polar-face SiO2/4H-SiC structure with one Si atom near the interface replaced by C, 3.8 Å into the 4H-SiC from interface 2, the C face, (000-1), of 4H-SiC against SiO2, at a site bonded to 4 C, Fermi level at the VBM of 4H-SiC, against graphite and Si
functional: HSE06
remark: one site in one model; its depth differs with its charge; not checked against measurements
formation energy (charge +1): 4.22 eV

Al(CH3)2 on the (110) surface of molybdenum
functional: rev-vdW-DF2
remark: this method missed its lab check; some starts fell apart, so it may be short-lived
formation energy (against Al(s), CH4(g) and H2(g)): -0.16 eV

Ta(HBr)(NH2)Br/ε-TaN(10-11) (N-terminated surface)
functional: rev-vdW-DF2
remark: this method missed its lab check
formation energy (against Ta(s), HBr(g), NH3(g) and H2(g)): -3.71 eV

adsorbed cyclo-CCHCHCHCH on the (10-11) surface of ruthenium
functional: RPBE//rev-vdW-DF2
remark: the same calculation in rev-vdW-DF2 missed its lab check
formation energy (against CH4(g) and H2(g)): 5.91 eV